At the r2SCAN level, Ru4Ge3Si (space group R3) (-2% biaxial strain in the (0001) plane) shows a unit-cell edge length a of 6.712 angstrom, a c lattice constant of 8.382 angstrom, a calculated density of 9.907 g cm⁻³, a mean nearest-neighbour (NN) spacing of 2.424 angstrom, a shortest Ru–neighbor distance in the first coordination shell of 2.421 angstrom and a maximum distance from Ru to its first-shell neighbors of 2.961 angstrom.
According to PBEsol, MoN2Zr (space group P6_3/mmc, hexagonal) (at 4 GPa) has a unit-cell edge length a of 2.941 angstrom, a c lattice constant of 11.46 angstrom, a calculated density of 8.326 g cm⁻³, a mean nearest-neighbour (NN) spacing of 2.197 angstrom and an average nearest-neighbor distance at the 6-coordinate Zr site of 2.273 angstrom.
According to PBE, CGeSiSn (space group Pmm2, orthorhombic) has a unit-cell edge length a of 3.177 angstrom, a b-axis length of 4.026 angstrom, a c lattice constant of 5.859 angstrom, a calculated density of 5.128 g cm⁻³ and a mean nearest-neighbour (NN) spacing of 2.125 angstrom.
According to PBE, TiMn2 (space group P63/mmc) (-1.2% biaxial strain in the (0001) plane) has a unit-cell edge length a of 4.680 angstrom, a c lattice constant of 7.920 angstrom, a calculated density of 6.975 g cm⁻³, a mean nearest-neighbour (NN) spacing of 2.452 angstrom, a shortest Mn–neighbor distance in the first coordination shell of 2.265 angstrom and a maximum distance from Mn to its first-shell neighbors of 2.422 angstrom. Measurements on unstrained TiMn2 (C14, P63/mmc) find a = 4.832, c = 7.93 Å.
At the PBEsol level, Hf2NbSi4Ti (space group Pmmm, orthorhombic) (+1.6% equibiaxial strain in (100)) shows a unit-cell edge length a of 3.657 angstrom, a b-axis length of 4.611 angstrom, a c lattice constant of 7.671 angstrom, a calculated density of 7.831 g cm⁻³, a mean nearest-neighbour (NN) spacing of 2.622 angstrom and a shortest Si–neighbor distance in the first coordination shell of 2.581 angstrom.
According to PBEsol, YSc4N5 (space group R-3m) has a unit-cell edge length a of 3.219 angstrom, a c lattice constant of 39.42 angstrom, a calculated density of 4.771 g cm⁻³, a mean nearest-neighbour (NN) spacing of 2.267 angstrom, a shortest N–neighbor distance in the first coordination shell of 2.256 angstrom and a maximum distance from N to its first-shell neighbors of 2.355 angstrom.
At the PBE level, diphosphorus trioxide (P2O3) (space group P-3m1, trigonal) (at 3 GPa) shows a unit-cell edge length a of 3.731 angstrom, a c lattice constant of 4.442 angstrom, a calculated density of 3.409 g cm⁻³, a mean nearest-neighbour (NN) spacing of 1.790 angstrom and an average nearest-neighbor distance at the 7-coordinate P site of 2.229 angstrom. When P2O3 (monoclinic, P21/m) at ambient pressure is measured, the density is 2.135 g/cm³.
According to PBE, Ag2CuSn (space group Pmm2, orthorhombic) (+3% equibiaxial strain in (010)) has a unit-cell edge length a of 4.859 angstrom, a b-axis length of 5.825 angstrom, a c lattice constant of 5.226 angstrom, a calculated density of 8.935 g cm⁻³, a mean nearest-neighbour (NN) spacing of 2.889 angstrom and a shortest Ag–neighbor distance in the first coordination shell of 2.880 angstrom.
According to PBE, CGeSi2 (space group R3m, rhombohedral) (uniaxial strain ε = -3% along [0001]) has a unit-cell edge length a of 3.484 angstrom, a c lattice constant of 17.45 angstrom, a calculated density of 3.824 g cm⁻³, a mean nearest-neighbour (NN) spacing of 2.035 angstrom, a shortest Ge–neighbor distance in the first coordination shell of 2.274 angstrom and a maximum distance from Ge to its first-shell neighbors of 2.350 angstrom.
At the PBEsol level, LaO6Sc2Y (space group I-42m, tetragonal) (+1% equibiaxial strain in (110)) shows a unit-cell edge length a of 5.594 angstrom, a c lattice constant of 8.091 angstrom, a calculated density of 5.429 g cm⁻³, a mean nearest-neighbour (NN) spacing of 2.125 angstrom, a shortest O–neighbor distance in the first coordination shell of 2.022 angstrom and a maximum distance from O to its first-shell neighbors of 2.094 angstrom.
At the PBEsol level, AlGaInN3 (space group Cc, monoclinic) (-1.2% equibiaxial strain in (100)) shows a unit-cell edge length a of 9.916 angstrom, a b-axis length of 5.590 angstrom, a c lattice constant of 5.209 angstrom, a calculated density of 5.832 g cm⁻³, a mean nearest-neighbour (NN) spacing of 1.935 angstrom and a shortest N–neighbor distance in the first coordination shell of 1.881 angstrom.
At the PBE level, ordered Hf0.25Ti0.75Ge0.5Si1.5 (space group P2, monoclinic) (at 3 GPa) shows a unit-cell edge length a of 4.889 angstrom, a b-axis length of 8.387 angstrom, a c lattice constant of 4.988 angstrom, a calculated density of 5.919 g cm⁻³, a mean nearest-neighbour (NN) spacing of 2.580 angstrom and a shortest Si–neighbor distance in the first coordination shell of 2.560 angstrom.
According to PBEsol, Sr2TiZrO6 (space group P4/mmm) has a unit-cell edge length a of 4.032 angstrom, a c lattice constant of 7.997 angstrom, a calculated density of 5.241 g cm⁻³, a mean nearest-neighbour (NN) spacing of 2.132 angstrom, a shortest Sr–neighbor distance in the first coordination shell of 2.761 angstrom and a maximum distance from Sr to its first-shell neighbors of 2.920 angstrom.
According to PBEsol, Al3La3N2O6 (space group Cm, monoclinic) (uniaxial strain ε = -3% along [010]) has a unit-cell edge length a of 12.25 angstrom, a b-axis length of 5.670 angstrom, a c lattice constant of 7.197 angstrom, a calculated density of 5.015 g cm⁻³, a mean nearest-neighbour (NN) spacing of 1.906 angstrom and a shortest La–neighbor distance in the first coordination shell of 2.299 angstrom.
According to PBE, ordered Zr0.25Hf0.25Ti0.5O2 (space group P-1, triclinic) (+1% equibiaxial strain in (001)) has a unit-cell edge length a of 4.830 angstrom, a b-axis length of 5.718 angstrom, a c lattice constant of 5.653 angstrom, a calculated density of 5.735 g cm⁻³, a mean nearest-neighbour (NN) spacing of 1.990 angstrom and a shortest Ti–neighbor distance in the first coordination shell of 1.963 angstrom.
At the PBE+D3(BJ) level, TaMoS2Se2 (space group P-6m2) shows a unit-cell edge length a of 3.289 angstrom, a c lattice constant of 12.31 angstrom, a calculated density of 7.183 g cm⁻³ and a mean nearest-neighbour (NN) spacing of 2.496 angstrom.
According to PBEsol, NiAs-type nickel(II) telluride (space group P6_3/mmc, hexagonal) (-0.5% equibiaxial strain in (0001)) has a unit-cell edge length a of 3.952 angstrom, a c lattice constant of 5.205 angstrom, a calculated density of 8.787 g cm⁻³, a mean nearest-neighbour (NN) spacing of 2.615 angstrom, a shortest Te–neighbor distance in the first coordination shell of 2.627 angstrom and a maximum distance from Te to its first-shell neighbors of 2.627 angstrom. In the lab, unstrained NiTe (NiAs type, P63/mmc) shows a = 3.95 Å (composition may deviate from nominal) and a density of 8.37 g/cm³ (X-ray density, X-ray powder diffraction).
According to PBEsol, ordered InP0.75As0.25 (space group R-3m, rhombohedral) (-2.4% equibiaxial strain in (10-10)) has a unit-cell edge length a of 3.936 angstrom, a c lattice constant of 37.35 angstrom, a calculated density of 6.388 g cm⁻³, a mean nearest-neighbour (NN) spacing of 2.705 angstrom, a shortest P–neighbor distance in the first coordination shell of 2.690 angstrom and a maximum distance from P to its first-shell neighbors of 2.788 angstrom.
At the PBE+D3(BJ) level, HfSe4Sn (space group C2/m, monoclinic) (+1.2% equibiaxial strain in (100)) shows a unit-cell edge length a of 13.89 angstrom, a b-axis length of 3.816 angstrom, a c lattice constant of 13.31 angstrom, a calculated density of 6.641 g cm⁻³, a mean nearest-neighbour (NN) spacing of 2.681 angstrom and a shortest Sn–neighbor distance in the first coordination shell of 2.708 angstrom.
According to PBEsol, Cd4S2SeTe (space group Pm) (at 1 GPa) has a unit-cell edge length a of 6.972 angstrom, a b-axis length of 4.260 angstrom, a c lattice constant of 7.365 angstrom, a calculated density of 5.468 g cm⁻³, a mean nearest-neighbour (NN) spacing of 2.560 angstrom and a shortest Te–neighbor distance in the first coordination shell of 2.734 angstrom.
At the PBE+D3(BJ) level, Bi2Cu2MgO8Sr2 (space group I4/mmm, tetragonal) (at 6 GPa) shows a unit-cell edge length a of 3.650 angstrom, a c lattice constant of 29.45 angstrom, a calculated density of 7.386 g cm⁻³, a mean nearest-neighbour (NN) spacing of 2.124 angstrom, a shortest Cu–neighbor distance in the first coordination shell of 1.825 angstrom and a maximum distance from Cu to its first-shell neighbors of 1.825 angstrom.
At the rev-vdW-DF2 level, Ge4SSe3 (space group Pm) (+1% biaxial strain in the (001) plane) shows a unit-cell edge length a of 4.416 angstrom, a b-axis length of 3.880 angstrom, a c lattice constant of 10.88 angstrom, a calculated density of 4.981 g cm⁻³, a mean nearest-neighbour (NN) spacing of 2.540 angstrom and a shortest Ge–neighbor distance in the first coordination shell of 2.430 angstrom.
According to PBE, thallous selenide (Tl2Se) (space group P6_3/mmc, hexagonal) (at 0.5 GPa) has a unit-cell edge length a of 5.474 angstrom, a c lattice constant of 6.926 angstrom, a calculated density of 9.012 g cm⁻³, a mean nearest-neighbour (NN) spacing of 3.261 angstrom and a mean distance between the Tl site and its first-shell neighbors of 3.509 angstrom. In the lab, Tl2Se (tetragonal, P4/n) at ambient pressure shows a density of 9.05 g/cm³.
According to r2SCAN, Na9Ga4 (space group Cmcm) (+3% biaxial strain in the (001) plane) has a unit-cell edge length a of 5.500 angstrom, a b-axis length of 9.530 angstrom, a calculated density of 2.271 g cm⁻³, a mean nearest-neighbour (NN) spacing of 2.899 angstrom, a shortest Ga–neighbor distance in the first coordination shell of 2.385 angstrom and a maximum distance from Ga to its first-shell neighbors of 2.466 angstrom.